First-principles data

Bi<sub>3</sub>SbTe<sub>4</sub>S<sub>2</sub> (No. 6) by r²SCAN+D4 (remark: doubtful: it includes the strain energy of another functional's geometry) → energy of mixing from Bi2Te2S and Sb2Te2S in the R-3m structure 1.866 meV/atom